Computed values

| compound | symmetry | case | theory | electronic DOS in a window of about ±0.2 eV centered on the Fermi energy [states/eV per atom] |
|---|---|---|---|---|
| YCuSb2 | P4/nmm | (100) surface, 6.4 Å film | PBEsol | 0.536 |
| ZrNiSi | I4/mmm | - | BEEF-vdW | 0.682 |
| Ni2SeTe2 | P-1 | (001) surface, 19.9 Å film | PBEsol | 0.655 |
| (10-10) Sc$_{2}$C surface | P-3m1 | 8.5 Å thick film | MS-PBEl | 1.018 |